Computed values

* NdIrInGa₄ (P4/mmm): PBEsol V/N 19.0 A^3/atom
* LaVO4 (P21/c), In substituting for V, 25% In: r2SCAN (remark: doubtful: two programs disagree under PBEsol) total spin moment per cell 2 μ_B, max. atomic spin moment ms 0.885 μ_B